- Ti8V3CrIr4 (Pm-3m): PBEsol E<sub>mix</sub> (ref. Ti<sub>2</sub>CrIr and Ti<sub>2</sub>VIr, both Fm-3m) 1.902 meV atom⁻¹